Computed values

[r2SCAN] Al3V2 (C2/m), -2% uniaxial strain along [001]: volume = 14.2 Å³ per atom